| Formula | Space group | Case | Theory | Quadrupole coupling eQVzz/h of ²⁷Al [MHz] | Net spin on the atom (in its Voronoi cell) [electrons] |
|---|---|---|---|---|---|
| alpha-Al2O3 | R-3c, no. 167 | Al vacancy (V(Al)), charge -2, spin 1/2, about C1 symmetry, nucleus: Al with 6 O at 1.83 to 1.95 Å, 1.87 Å from the atom with the most spin | PBEsol on HSE06 geometries | -1.81 | -0.004 |